First-principles data

| Compound | Space group | System | Theory | Remark | Result |
|---|---|---|---|---|---|
| TaHfN2 | P-6m2 | uniaxial [0001] strain of +1.5% | RPBE+SOC | - | density of states N(E) averaged over approximately EF ± 0.2 eV 0.298 states/eV per atom; average Fermi velocity 4.999 10⁵ m/s |
| B2 TiRu | Pm-3m | - | WC | - | density of states N(E) averaged over approximately EF ± 0.2 eV 0.254 states/eV per atom; average Fermi velocity 7.271 10⁵ m/s |
| InSbSe3 | R3m | - | DFT (r2SCAN) | - | density of states N(E) averaged over approximately EF ± 0.2 eV 0.376 states/eV per atom |
| CuPbO2 | P4/nmm | biaxially strained by -0.8% in the (001) plane | rev-vdW-DF2 | - | density of states N(E) averaged over approximately EF ± 0.2 eV 0.255 states/eV per atom; strain energy Es 1.655 meV/atom; average in-plane normal stress (+ tensile, − compressive) -1.933 GPa |
| niobium monoarsenide (NbAs) | Fm-3m | - | DFT (PBEsol) | - | density of states N(E) averaged over approximately EF ± 0.2 eV 0.872 states/eV per atom; average Fermi velocity 5.416 10⁵ m/s |
| SnNbS4 | - | isolated sheet | DFT (PBE) | - | density of states N(E) averaged over approximately EF ± 0.2 eV 0.473 states/eV per atom |
| RuNi3Ge3Si | Pm | - | DFT (PBEsol) | - | density of states N(E) averaged over approximately EF ± 0.2 eV 0.271 states/eV per atom |
| AlBNP | Pm | - | DFT (r2SCAN) | - | density of states N(E) averaged over approximately EF ± 0.2 eV 0.086 states/eV per atom |
| NiCoFe2 | P4/mmm | uniaxial [001] strain of +0.5% | LAK | - | density of states N(E) averaged over approximately EF ± 0.2 eV 0.890 states/eV per atom; average Fermi velocity 3.357 10⁵ m/s; spin polarization near the Fermi level -70.66 %; largest single-site spin moment (m_max) 3.040 μ_B |
| GaRu | Pnma | with the lattice vectors of AuGa | DFT (PBE) | - | density of states N(E) averaged over approximately EF ± 0.2 eV 1.465 states/eV per atom |
| NiFeB | Fmmm | biaxially strained by -3% in the (010) plane | DFT (PBE) | - | density of states N(E) averaged over approximately EF ± 0.2 eV 0.808 states/eV per atom; spin polarization near the Fermi level -10.91 %; largest single-site spin moment (m_max) 1.693 μ_B; strain energy Es 24.11 meV/atom; average in-plane normal stress (+ tensile, − compressive) -14.23 GPa |
| AgO2 | P4_2/mnm | - | PW91 | - | density of states N(E) averaged over approximately EF ± 0.2 eV 0.444 states/eV per atom |
| BiFeMn | P-62m | - | SCAN | - | density of states N(E) averaged over approximately EF ± 0.2 eV 0.668 states/eV per atom; spin polarization near the Fermi level -26.61 %; largest single-site spin moment (m_max) 3.912 μ_B |
| Ti6IrAu | Pm-3 | - | DFT (PBE) | - | density of states N(E) averaged over approximately EF ± 0.2 eV 1.208 states/eV per atom |
| Nb2O3Se | P3m1 | biaxially strained by -1.5% in the (0001) plane | PBE+D2 | - | density of states N(E) averaged over approximately EF ± 0.2 eV 1.047 states/eV per atom |
| AlB3P4 | Imm2 | - | DFT-LDA | doubtful | density of states N(E) averaged over approximately EF ± 0.2 eV 0.052 states/eV per atom |